First-principles data

| Crystal | Symmetry | Method | Phonon-limited resistivity at 300 K along the best direction [μΩ cm] | Ratio of the highest to the lowest resistivity by direction | Phonon-limited resistivity at 77 K by Ziman's formula [μΩ cm] | Rise of the phonon-limited resistivity with temperature at 300 K [% per K] | Drude lifetime of the electrons at 300 K [fs] | Plasma energy in PBEsol [eV] |
|---|---|---|---|---|---|---|---|---|
| half-Heusler MgNiSb | F-43m | GGA-PBEsol | 8.08 | 1.00 | 1.18 | 0.366 | 17.3 | 5.92 |